{"formula": "NiO", "case": "atomically thin sheet", "xc": "LDA+U", "workfunction [eV]": 5.52}
{"formula": "ZrMoSe2Te2", "case": "atomically thin sheet, keeping the ZrVSe2Te2 lattice", "xc": "DFT-PBEsol", "remark": "doubtful", "workfunction [eV]": 4.68}
{"formula": "ordered ZrPCl0.5Br0.5", "case": "atomically thin sheet, isotropic in-plane strain of -2%", "xc": "DFT-HSE06", "remark": "doubtful", "workfunction [eV]": 3.67}
{"formula": "TiSe2", "case": "atomically thin sheet", "xc": "DFT-HSE06", "remark": "doubtful: this k-mesh is coarse for a metal", "workfunction [eV]": 5.13}
{"formula": "TiReS4", "case": "atomically thin sheet", "xc": "rSCAN", "workfunction [eV]": 6.00}
{"formula": "TiS2", "case": "atomically thin sheet", "xc": "DFT-PBEsol", "workfunction [eV]": 5.74}
{"formula": "ordered PtS0.5Te0.5", "case": "atomically thin sheet, uniaxial Δa/a0 = -1%, with a the shortest lattice vector", "xc": "DFT (LDA)", "remark": "doubtful", "workfunction [eV]": 4.80}
{"formula": "VSe2", "case": "atomically thin sheet", "xc": "DFT-PBEsol", "workfunction [eV]": 5.12}